{"formula": "one H2 molecule on free-standing monolayer 1H-MoSe2 with a single Se vacancy in the top face", "xc": "r2SCAN+rVV10", "remark": "r2SCAN+rVV10 missed its lab check on the few such cases measured; the molecule can also react with the sheet", "adsorption energy (in its physisorption well on the upper side, negative if bound) [eV]": -0.072}
{"formula": "monoclinic HfO2", "sg": "P21/c", "case": "interstitial H next to interstitial O, net spin 1 μB at charge +2 and 0 μB at charge +1, in a metastable form at charge +1", "xc": "r2SCAN + one-dimensional multiphonon theory with HSE06 coupling", "remark": "the pair isn't bound at some charges; one vibration describes it poorly; one charge is only metastable; the host also self-traps holes; from an extrapolated curve; such values missed their lab check badly, and real capture can be far faster", "direct multiphonon capture cross-section at 300 K (hole capture at charge +1) [cm²]": 1.5e-21}